{"compound": "bixbyite In2O3", "space_group": "Ia-3", "system": "Er on In's site, C2-symmetric In site, charge +2", "method": "PBEsol", "minimum principal value of the onsite force-constant tensor Φii of the erbium atom [eV/Å²]": 15.5, "on-site IFC of Er (intermediate axis) [eV/Å²]": 19.9, "on-site spring constant k_max of erbium in the direction of greatest stiffness [eV/Å²]": 25.1}